amorphous InGaZnO4 quenched at 270 K/ps, H atom (neighbours Ga at 1.59 Å (which has 4 O), Ga at 1.74 Å (3 O); nearest O at 2.39 and 2.49 Å) at an O vacancy holding one H (charge 0; as H on metal; the missing O was bonded to 1 In and 2 Ga; nearest metals Ga at 1.7 Å, Ga at 1.7 Å, Zn at 2.9 Å, In at 3.4 Å and Zn at 3.5 Å) by HSE06 on r2SCAN geometries (remark: not checked against measurements; a learned potential made the glass; this form is never the stable one in HSE06) => isotropic ¹H hyperfine coupling 2.8 MHz, principal ¹H hyperfine value (smallest in size) 1.8 MHz, principal ¹H hyperfine value (middle in size) 2.1 MHz, principal ¹H hyperfine value (largest in size) 4.4 MHz
a-In–Ga–Zn–O with cation ratio In:Ga:Zn = 1:3:6, H atom (neighbours Ga at 1.64 Å (which has 4 O), Zn at 1.78 Å (4 O); nearest O at 2.44 and 2.47 Å) at an O vacancy holding one H (charge 0; as H on metal; the missing O was bonded to 1 Ga and 3 Zn; nearest metals Zn at 1.5 Å, Ga at 2.0 Å, Zn at 2.5 Å, Ga at 3.1 Å and Zn at 3.1 Å) by HSE06 on r2SCAN geometries (remark: not checked against measurements; a learned potential made the glass; this form is never the stable one in HSE06) => isotropic ¹H hyperfine coupling 12.7 MHz, principal ¹H hyperfine value (smallest in size) 11.0 MHz, principal ¹H hyperfine value (middle in size) 11.6 MHz, principal ¹H hyperfine value (largest in size) 15.4 MHz